Computed values

In2PuO6 (space group P42/mnm) by r2SCAN shifted to the HSE06 gap → long-wavelength limit of the optical refractive index n$_∞$ 2.21, electronic part of the relative permittivity (ε$_{el}$) 4.87, refractive index at 589 nm 2.34, long-wavelength birefringence 0.166, Δn(589 nm) 0.213, direct absorption onset at α = 1 μm⁻¹ 2.56 eV
Ir$_3$PtGe$_4$ (space group Pm, monoclinic) by r²SCAN → volume 15.8 Å3/atom
NdP$_5$O$_{14}$ (space group P2$_1$/c, monoclinic) by r²SCAN → NN P–O separation 1.46 Å, NN Nd–O separation 2.40 Å
Rb$_2$U$_2$HfSe$_6$ (space group C2/m, monoclinic) by r2SCAN+rVV10 shifted to the HSE06 gap → long-wavelength limit of the optical refractive index n$_∞$ 2.91, electronic part of the relative permittivity (ε$_{el}$) 8.45, refractive index at 589 nm 1.75, long-wavelength birefringence 1.079, Δn(589 nm) 1.018, direct absorption onset at α = 1 μm⁻¹ 0.99 eV